Calculated properties

1. interstitial H in amorphous In-Ga-Zn-O with an In:Ga:Zn atomic ratio of 4:2:3, average over sites: DD-PBE0 (remark: a learned potential made the glass; leaves out levels buried in the valence band, so may be too shallow) occupied Kohn–Sham level of H with respect to the conduction-band bottom at charge -1 -2.63 eV
2. the Ni vacancy on Ni/Si-terminated fluorite NiSi2(110), ideal cut: r2SCAN + transition-state theory with r2SCAN vibrations (remark: this method missed its lab check on pure metals' adatoms; its lowest form is Si vacancy plus Si on Ni's site; a lower path may exist; this ideal face wouldn't be stable in equilibrium) decimal logarithm of the defect diffusivity in cm²/s for surface migration along [-110] at 300 °C -14.5
3. free pair of neutral ruthenium and lead atoms, lowest state identified, spin-unrestricted SCF: scalar-relativistic r2SCAN (remark: spin-contaminated, so the true ground state's may differ) N↑ − N↓ at 0.5 Å separation 0.00, N↑ − N↓ at 1.6 Å separation 0.00, N↑ − N↓ at 2.4 Å separation 2
4. electron-attachment-induced CO loss from gas-phase FeI(CO) giving FeI⁻: CCSD(T)//ωB97X-D3(BJ) (remark: not checked against measurements) thermodynamic threshold energy at 0 K -0.08 eV
5. the reaction SiH2N(CH3)2* → SiHN(CH3)2* + H* on Ni/Si-terminated NiSi(111): r2SCAN+rVV10//rev-vdW-DF2 (remark: not checked against measurements) ΔE of reaction with adsorbates at infinite separation -0.66 eV
6. aluminum in #225, intrinsic stacking fault on (111), supercell of reduced length: DFT (r2SCAN) (remark: this method missed its lab check on alloys) planar fault energy 160 mJ/m²
7. free-standing (001) slab of polar orthorhombic (Pca21) ZrO₂ with 12 cation layers, polar axis: c, cell area: 27 Å², adsorbed H₂O: 2 per face, H⁺ moved from positive to negative face: 1: PBEsol on r2SCAN+rVV10 geometries (remark: not checked against measurements; sensitive to the arrangement of H) vacuum level offset ΔE_vac (positive polar face minus negative polar face) 0.79 eV
8. CHCHCCHCHCHC/Pt(111) adsorption system: rev-vdW-DF2 (remark: this method missed its lab check) formation energy ΔE_f with respect to gaseous CH₄ and H₂ 6.77 eV
9. hydroxylated rutile SnO2(110), with 4.7 terminal OH and 4.7 bridging OH per nm², after replacing 4.7 OH per nm² by Cl, in-plane supercell area: 1.29 nm2: rev-vdW-DF2//r2SCAN+rVV10 (remark: sensitive to the slab's thickness) ΔV_vac relative to the unmodified surface, referenced to the bulk-like potential in the slab interior 0.76 eV
10. amorphous oxide with a metal composition of In:Ga:Zn = 4:1:1, Zn atom (bonded to 5 O; 3.15 Å from the defect) at interstitial H (charge -1; as a hydroxyl; nearest metals Ga at 2.5 Å, Zn at 2.7 Å, In at 2.7 Å, Zn at 3.1 Å and In at 3.2 Å): HSE06 on r2SCAN geometries (remark: such values missed their lab check; a learned potential made the glass; it may ionize in a larger cell; metals trap two of the electrons, and in HSE06 such forms are almost never as stable as charge +1) ⁶⁷Zn quadrupolar coupling constant C_Q -25.1 MHz
11. gaseous InHF2⁻, doublet, anion of: difluorohydridoindium: ωB97X-D3(BJ) In–H interatomic distance 1.792 Å, r(In-F) (center to ligand) 2.043 Å, ∠F–In–F 103 °, fluorine–indium–hydrogen angle 107 °
12. RuAl(110) (clean surface), Cl atom (bonded to Ru of the surface) of intact adsorbed SnCl4, adsorbed at an areal density of 1.00/nm²: RPBE ΔSCF on r2SCAN+rVV10 geometries (remark: not checked against measurements; partly dissociated, with a bond stretched by over 18%; at best metastable, as a reacted form is lower) ΔE_B(Cl 2p3/2) relative to Sn-bonded Cl in SnCl₄ gas with the surface's pre-adsorption work function added -3.98 eV